crystal; case; theory; remark; result
surface reaction NH3_ads → NH2_ads + H_ads on Ru(0001) with 5.9 × 10¹⁴ cm⁻² of preadsorbed NH; slab cell with a surface area of 1.02 nm²; rev-vdW-DF2; -; "dTS(N-H), breaking bond 1.64 Å; rigid-slab imaginary frequency at the first-order saddle point, given as a positive number 720 cm-1; net adsorbate charge at the transition state from Bader analysis -0.29 e; zero-point energy contribution to the forward activation barrier -0.26 eV"
the reaction HN(CH3)2* → N(CH3)2* + H* on N/Ti-terminated TiN(100); -; rev-vdW-DF2; -; "dTS(N-H), breaking bond 1.53 Å; rigid-slab imaginary frequency at the first-order saddle point, given as a positive number 406 cm-1; net adsorbate charge at the transition state from Bader analysis -0.15 e; zero-point energy contribution to the forward activation barrier -0.20 eV"
CHNH* → HCN* + H* on W(110); -; rev-vdW-DF2; -; "dTS(N-H), breaking bond 1.34 Å; rigid-slab imaginary frequency at the first-order saddle point, given as a positive number 1311 cm-1; net adsorbate charge at the transition state from Bader analysis -1.32 e; zero-point energy contribution to the forward activation barrier -0.18 eV"
surface reaction N2H4* + F* ⟶ NH2NH* + HF* on the Ir(211) slab; -; rev-vdW-DF2; -; "dTS(N-H), breaking bond 1.42 Å; H–F distance in the transition state, forming bond 1.07 Å; rigid-slab imaginary frequency at the first-order saddle point, given as a positive number 87 cm-1; net adsorbate charge at the transition state from Bader analysis -0.29 e; zero-point energy contribution to the forward activation barrier -0.10 eV"
NH3* + Cl* -> NH2* + HCl* step on the Al-terminated θ-CuAl2(001) slab; -; rev-vdW-DF2; -; "dTS(N-H), breaking bond 1.85 Å; H–Cl distance in the transition state, forming bond 1.34 Å; rigid-slab imaginary frequency at the first-order saddle point, given as a positive number 107 cm-1; net adsorbate charge at the transition state from Bader analysis -0.89 e; zero-point energy contribution to the forward activation barrier -0.14 eV"
decomposition of chemisorbed or physisorbed Hf(NH2)Cl4 to surface-bound Hf(NH)Cl4 and H on Hf/N-terminated HfN(100); -; rev-vdW-DF2; the program warned about an electronic state; "dTS(N-H), breaking bond 1.44 Å; rigid-slab imaginary frequency at the first-order saddle point, given as a positive number 1388 cm-1; net adsorbate charge at the transition state from Bader analysis -1.10 e; zero-point energy contribution to the forward activation barrier -0.15 eV"
the reaction HiPr-amd* → iPr-amd* + H* on Al/Ni-terminated NiAl(110); HiPr-amd: N,N'-diisopropylacetamidine, iPr-amd: N,N'-diisopropylacetamidinate; rev-vdW-DF2; -; "dTS(N-H), breaking bond 1.40 Å; rigid-slab imaginary frequency at the first-order saddle point, given as a positive number 888 cm-1; net adsorbate charge at the transition state from Bader analysis -0.66 e; zero-point energy contribution to the forward activation barrier -0.20 eV"
N(CH3)2* + NH3* → HN(CH3)2* + NH2* on Mo(110); -; rev-vdW-DF2; -; "dTS(N-H), breaking bond 1.29 Å; N–H distance in the transition state, forming bond 1.31 Å; rigid-slab imaginary frequency at the first-order saddle point, given as a positive number 1205 cm-1; net adsorbate charge at the transition state from Bader analysis -0.50 e; zero-point energy contribution to the forward activation barrier -0.11 eV"